Calculated properties

Ac4GeSe3 in I4/mmm
functional: r2SCAN+rVV10
G: 36 GPa
modulus of elasticity: 90 GPa